DFT results

r²SCAN run on BaY2O4 (space group Cmcm) finished: static ε_r = 18.6
r2SCAN+U and HSE06 run on NiPdO3 (space group R-3) finished: static ε_r = 11.1
r2SCAN and r2SCAN+rVV10 run on AgHg2AlTe4 (space group I-42m, no. 121) finished: static ε_r = 17.2
r2SCAN and HSE06 run on potassium hexafluoroiridate(IV) (space group P-3m1, no. 164) finished: static ε_r = 6.2
r2SCAN and r2SCAN+rVV10 run on AgIn3Se5 (space group P1, no. 1) finished: static ε_r = 10.9
r2SCAN and r2SCAN+rVV10 run on cesium thioantimonate(V) (space group Pnma, no. 62) finished: static ε_r = 7.2
r2SCAN and r2SCAN+rVV10 run on MgHgTe2 (space group P-4m2) finished: static ε_r = 13.4
r2SCAN+rVV10 and PBEsol run on RbGdSe2 (space group R-3m) finished: static ε_r = 12.1
r2SCAN and r2SCAN+rVV10 run on RhSF (space group P3m1, no. 156) finished: static ε_r = 13.3
r2SCAN+U and HSE06 run on InCrWO6 (space group P-31c) finished: static ε_r = 21.1
r2SCAN+U and HSE06 run on double perovskite NaLaFeWO6 finished: static ε_r = 20.7
r²SCAN run on CuAl5Se8 (space group C2, no. 5) finished: static ε_r = 8.4
r²SCAN run on Cu3Mg2SbO6 (space group R-3c) finished: static ε_r = 7.8
r²SCAN run on RbHfF5 (space group Cmce, no. 64) finished: static ε_r = 8.2
r2SCAN and r2SCAN+rVV10 run on olivine-type Mg2SnSe4 finished: static ε_r = 11.1
r²SCAN run on YBiO3 (space group Pnma, no. 62) finished: static ε_r = 27.8
r²SCAN run on ordered Mg0.2Zn0.8S (space group P3m1, no. 156) finished: static ε_r = 8.1
r2SCAN and r2SCAN+rVV10 run on Cs2Ba3Cu2Sb2S10 (space group C2/m, no. 12) finished: static ε_r = 11.9
r2SCAN and r2SCAN+rVV10 run on C3H11NO7P2Zn (space group P-1) finished: static ε_r = 5.3
r2SCAN and r2SCAN+rVV10 run on SnGeOF2 (space group C2/m, no. 12) finished: static ε_r = 12.2
r²SCAN run on AgIn2F7 (space group R-3m) finished: static ε_r = 9.3
r²SCAN run on Ba4HfO6 (space group R-3c, no. 167) finished: static ε_r = 24.7
r²SCAN run on La2Mo3O12 (space group C2/c) finished: static ε_r = 12.0
r2SCAN and r2SCAN+rVV10 run on SrYAgTe2Se (space group Cmcm, no. 63) finished: static ε_r = 16.1
r²SCAN run on CZSiS (space group Pc, no. 7) finished: static ε_r = 8.8
r²SCAN run on CaBi2O4 (space group C2/c, no. 15) finished: static ε_r = 15.9
r²SCAN run on CaGaO(BO3) (space group Ccc2, no. 37) finished: static ε_r = 6.7
r²SCAN run on SbB2O4F (space group P3_2, no. 145) finished: static ε_r = 14.9
r²SCAN run on Na2Ta2(P2O7)3 (space group P63/m) finished: static ε_r = 7.2
r²SCAN run on MgCdSi2P4 (space group I-4) finished: static ε_r = 11.0
r²SCAN run on MgP6N12H4 (space group Cmce, no. 64) finished: static ε_r = 8.2
r2SCAN and r2SCAN+rVV10 run on Al2Te5 (space group I4/m, no. 87) finished: static ε_r = 19.4